Calculated properties

At the PBE+D3(BJ) level, WMoS2Se2 in P3m1, No. 156 ((0001) in-plane biaxial strain of +2.4%, no out-of-plane cell relaxation) (remark: doubtful) shows a static dielectric constant of 13.3. According to PET-OMAD-S (machine-learned potential), ordered AlAs0.5P0.5 in F-43m, No. 216 has a formation energy of -0.49 eV/atom. At the DFT-PBEsol level, a 2D form of In5GaS6 shows a computed band gap of 1.86 eV. According to DFT (LDA), ordered W0.5Mo0.5O3 in Pmm2, No. 25 (uniaxially strained by +0.75% along [001]) (remark: doubtful: the gap is so narrow that the bands may be crossed or inverted) has a computed smallest direct gap of 0.354 eV.